DFT results

Crystal & Symmetry & Case & Functional & Average DOS within approximately ±0.4 eV of the Fermi level [states/eV per atom] \\
\hline
Ti3WCo2 & #123 & neutral vacancy on the Ti sublattice (V_Ti) (14-fold site), 24-atom cell & HSE06 & 0.678 \\
Zr2Ti3VC6 & #123 & Hf atom occupying a Zr lattice site (Hf_Zr), 1 in 8 & PBEsol & 0.281 \\